Computed values

- bare TiN(100) versus amorphous Si3N4 with 4.3 NH2 and 4.3 NH per nm², initial uptake of (2,4-dimethylpentadienyl)(ethylcyclopentadienyl)ruthenium after the inhibitor acetylacetone (enol) (100 Pa; a layer with a one-molecule gap in each cell wherever it stays), precursor at 10 Pa: transition-state theory on optB88-vdW//r²SCAN+rVV10 (no better than guessing on published processes) (remark: r2SCAN+rVV10 missed its lab check on sticking probabilities; first steps on ideal surfaces, not a film's selectivity; one patch of a glass that a learned potential made; the slab has a lower form; this approach missed its lab check on selectivity; uptake on Si3N4 may be too low; uptake on TiN(100) may be too low) log10 of the uptake rate ratio, TiN(100) versus Si$_3$N$_4$, 150 °C -31.3, log10 of the uptake rate ratio, TiN(100) versus Si$_3$N$_4$, 250 °C -25.3, log10 of the uptake rate ratio, TiN(100) versus Si$_3$N$_4$, 350 °C -21.2